Simulation summary

CaYPt2 in P4/mmm, (110) surface, 9.8 Å film by PBEsol -> density of electronic states g(E) within roughly 0.2 eV on either side of the Fermi level 0.502 states/eV per atom
RuPtNi$_{2}$Al$_{2}$ in P4mm, (110) facet, t$_{film}$ = 5.9 Å by r²SCAN -> density of electronic states g(E) within roughly 0.2 eV on either side of the Fermi level 0.929 states/eV per atom
Ba$_{6}$Mg$_{2}$In in Fmmm, (110) facet, t$_{film}$ = 11.2 Å by r2SCAN+SOC -> density of electronic states g(E) within roughly 0.2 eV on either side of the Fermi level 0.981 states/eV per atom
Ni6Zn2N in Fm-3m, (111) surface, 12.5 Å film by r2SCAN+rVV10 -> density of electronic states g(E) within roughly 0.2 eV on either side of the Fermi level 0.444 states/eV per atom
Cu$_{5}$Zn$_{2}$Al in I4/mmm, (100) facet, t$_{film}$ = 3.7 Å by HSE06 (remark: doubtful) -> density of electronic states g(E) within roughly 0.2 eV on either side of the Fermi level 0.212 states/eV per atom
Sr$_{3}$RhN$_{3}$ in P6$_{3}$/m, (0001) facet, t$_{film}$ = 7.9 Å by r2SCAN+SOC -> density of electronic states g(E) within roughly 0.2 eV on either side of the Fermi level 0.798 states/eV per atom
Ta3W2Mo in P4/mmm by r²SCAN -> density of electronic states g(E) within roughly 0.2 eV on either side of the Fermi level 0.738 states/eV per atom
Rh$_{3}$BSn in P4/mbm by r²SCAN -> density of electronic states g(E) within roughly 0.2 eV on either side of the Fermi level 0.298 states/eV per atom
LaCoIrGe$_{2}$ in I$\bar{4}$m2 by PBEsol -> density of electronic states g(E) within roughly 0.2 eV on either side of the Fermi level 0.543 states/eV per atom, G$_{VRH}$ 75.72 GPa, Young's modulus E in the Hill approximation 191.5 GPa, elastic tensor component C$_{11}$ 226.8 GPa, elastic tensor component C$_{12}$ 96.42 GPa, elastic tensor component C$_{13}$ 98.20 GPa
Ni$_{5}$Zn$_{2}$As in I4/mmm by r²SCAN -> density of electronic states g(E) within roughly 0.2 eV on either side of the Fermi level 0.749 states/eV per atom
Ni$_{4}$CuAl$_{5}$ in P4/mmm, (110) facet, t$_{film}$ = 8.2 Å by r²SCAN (remark: doubtful) -> density of electronic states g(E) within roughly 0.2 eV on either side of the Fermi level 0.427 states/eV per atom
Ta$_{2}$CoSi$_{2}$ in C2/m, (100) facet, t$_{film}$ = 4.2 Å by r²SCAN -> density of electronic states g(E) within roughly 0.2 eV on either side of the Fermi level 0.776 states/eV per atom
Pt$_{8}$In in I4/mmm, (100) facet, t$_{film}$ = 12.6 Å by HSE12s -> density of electronic states g(E) within roughly 0.2 eV on either side of the Fermi level 0.770 states/eV per atom
Ta$_{10}$Nb$_{3}$ in P$\bar{1}$, (010) facet, t$_{film}$ = 16.2 Å by HSE06 -> density of electronic states g(E) within roughly 0.2 eV on either side of the Fermi level 1.004 states/eV per atom
Sc$_{4}$FeBi in C2/c, (001) facet, t$_{film}$ = 10.3 Å by PBEsol -> density of electronic states g(E) within roughly 0.2 eV on either side of the Fermi level 1.005 states/eV per atom
TaNbCSe$_{2}$ in P3m1 by rev-vdW-DF2 -> density of electronic states g(E) within roughly 0.2 eV on either side of the Fermi level 0.198 states/eV per atom
BaRh$_{2}$In$_{5}$ in Immm, (010) facet, t$_{film}$ = 19.5 Å by v2-sregTM -> density of electronic states g(E) within roughly 0.2 eV on either side of the Fermi level 0.547 states/eV per atom
Ta$_{2}$Ni$_{2}$GeSi in Pmc2$_{1}$, (010) facet, t$_{film}$ = 7.1 Å by r²SCAN -> density of electronic states g(E) within roughly 0.2 eV on either side of the Fermi level 0.776 states/eV per atom
CsVSSe$_{2}$ in P$\bar{1}$, (010) facet, t$_{film}$ = 19.7 Å by PBEsol -> density of electronic states g(E) within roughly 0.2 eV on either side of the Fermi level 0.406 states/eV per atom, spin polarization P close to the Fermi level -16.04 %, highest spin moment of any atom 0.423 μB
Co$_{4}$Cu$_{3}$ in R$\bar{3}$m, (11$\bar{2}$0) facet, t$_{film}$ = 4.9 Å by r²SCAN -> density of electronic states g(E) within roughly 0.2 eV on either side of the Fermi level 0.587 states/eV per atom, spin polarization P close to the Fermi level -55.95 %, highest spin moment of any atom 2.098 μB
D024 ZrPd3 in P63/mmc, (0001) surface, 11.5 Å film by PBEsol -> density of electronic states g(E) within roughly 0.2 eV on either side of the Fermi level 0.207 states/eV per atom
Au$_{4}$Al in Cmmm, (010) facet, t$_{film}$ = 4.9 Å by HSE06 -> density of electronic states g(E) within roughly 0.2 eV on either side of the Fermi level 0.283 states/eV per atom
Y$_{3}$Sb$_{2}$Se in P$\bar{3}$m1, (11$\bar{2}$0) facet, t$_{film}$ = 8.5 Å by HISS+SOC -> density of electronic states g(E) within roughly 0.2 eV on either side of the Fermi level 0.375 states/eV per atom
Mn2Pd3 in I4/mmm, (001) surface, 15.5 Å film by r2SCAN+rVV10 (remark: not the ground state) -> density of electronic states g(E) within roughly 0.2 eV on either side of the Fermi level 0.378 states/eV per atom, spin polarization P close to the Fermi level -29.55 %, highest spin moment of any atom 4.219 μB